Simulation summary

Crystal  Symmetry  System  Method  Remark  Result
rhombohedral Ba1 Ge1 Pd2 (11-20)  R-3m  film thickness 13.1 Å  DFT (PBEsol)  -  DOS within ~0.2 eV of E_F 0.563 states/eV per atom
cubic Ga3 Mg1 (1 1 1)  Pm-3m  film thickness 9.5 Å  BEEF-vdW  doubtful: the k-mesh, or the interpolation on it, may be too coarse  DOS within ~0.2 eV of E_F 0.394 states/eV per atom
tetragonal Cr1 Ti1 V2 (1 1 0)  P4/mmm  film thickness 6.2 Å  DFT (PBEsol)  -  DOS within ~0.2 eV of E_F 1.370 states/eV per atom
hexagonal In1 Pd3 (0001)  P63/mmc  film thickness 20.4 Å  DFT (PBEsol)  -  DOS within ~0.2 eV of E_F 0.852 states/eV per atom
monoclinic N1 Ti1 V1 (0 0 1)  P21/c  film thickness 8.6 Å  DFT (r2SCAN)  -  DOS within ~0.2 eV of E_F 0.730 states/eV per atom
monoclinic Cr1 Mn1 Se4  P2/m  two-dimensional structure, 2 ML  DFT (LDA)  -  DOS within ~0.2 eV of E_F 0.420 states/eV per atom; spin polarization ratio near the Fermi energy 67.44 %; highest spin moment of any atom 3.028 μ_B
tetragonal P1 Ru2 Si1 Sr1 (1 0 0)  I4mm  film thickness 4.1 Å  DFT (r2SCAN)  -  DOS within ~0.2 eV of E_F 0.619 states/eV per atom
hexagonal Cu1 Rh3 (11-20)  P-6m2  film thickness 4.0 Å  DFT (r2SCAN)  -  DOS within ~0.2 eV of E_F 1.335 states/eV per atom
rhombohedral Co1 Pd1 Pt2 (11-20)  R-3m  film thickness 4.1 Å  PBEsol+SOC  -  DOS within ~0.2 eV of E_F 1.533 states/eV per atom; highest spin moment of any atom 2.097 μ_B; maximum magnitude of the site-projected orbital moment 0.105 μ_B
orthorhombic Ca5 Sr1 Zn6 (0 1 0)  Cmmm  film thickness 7.8 Å  hybrid DFT (HSE06)  -  DOS within ~0.2 eV of E_F 0.641 states/eV per atom
tetragonal Co1 Ge3 Pr1 (1 0 0)  I4mm  film thickness 4.2 Å  SOGGA  doubtful  DOS within ~0.2 eV of E_F 1.820 states/eV per atom; spin polarization ratio near the Fermi energy 67.47 %; highest spin moment of any atom 1.985 μ_B
Nb2V2CN3  P3m1  -  r²SCAN+D3(BJ)  -  DOS within ~0.2 eV of E_F 0.392 states/eV per atom
tetragonal Al2 Cu1 Pt3 (1 1 0)  P4/mmm  film thickness 6.0 Å  TASK  doubtful  DOS within ~0.2 eV of E_F 0.415 states/eV per atom
tetragonal Al5 Mg1 Sc4 (1 1 0)  P4/mmm  film thickness 6.7 Å  HSE12s  -  DOS within ~0.2 eV of E_F 0.570 states/eV per atom
hexagonal In1 Ru1 Sc1  P-62m  -  MS1  -  DOS within ~0.2 eV of E_F 0.756 states/eV per atom
monoclinic Ag7 In3 (1 1 0)  C2/m  film thickness 8.1 Å  BEEF-vdW  doubtful  DOS within ~0.2 eV of E_F 0.300 states/eV per atom